Calculated properties

hybrid DFT (HSE06) gives Cd2Hg2SiGeSe8 (C2, No. 5) an energy of mixing from CdHgGeSe4 and CdHgSiSe4 in the I-4 structure of 0.428 meV/atom.